Calculated properties

1. magnesium iron germanide (MgFeGe) in P4/nmm, No. 129: r²SCAN shear modulus G 46.1 GPa, modulus of elasticity in tension 117 GPa